First-principles data

## Cd3S4Zn (space group Pmm2, no. 25)
Stillinger-Weber (force field) results
average volume per atom: 23 A^3/atom

## Hf2LaNaO6 (space group I-42m, no. 121)
SevenNet-0 (machine-learned potential) results
average volume per atom: 13 A^3/atom